4H-SiC, Ru interstitial, net spin 0 μB at charge +2 and 1 μB at charge +1 by HSE06 (remark: the carrier changes its orbital on the way; such barriers missed their lab check, and real ones can be far lower) → Marcus capture barrier (electron capture at charge +2) 0.35 eV, classical capture barrier from the configuration-coordinate curves (hole capture at charge +1) 1.21 eV, Marcus capture barrier (hole capture at charge +1) 2.18 eV
GaN, vacancy-F pair (V$_{\mathrm{Ga}}$–F$_{\mathrm{i}}$), net spin 1 μB at charge +1 and 2 μB at charge 0 by HSE06 (remark: the spin is unsure; may be a broken-symmetry spin state; the same atoms are lower as another defect; other motions may carry the capture; such barriers missed their lab check, and real ones can be far lower) → Marcus capture barrier (electron capture at charge +1) 1.09 eV